- tetragonal bismuth ferrite, -1.2% uniaxial strain along [110]: PBEsol+DMFT largest persistent d-electron local moment in the paramagnet 4.660 μ_B, largest equal-time local magnetic moment of any d shell 4.691 μ_B